Simulation summary

r2SCAN gives Zr2Co12GaSi6 [No. 6] (far configuration) a pair interaction energy (negative = attractive) of 0.586 eV.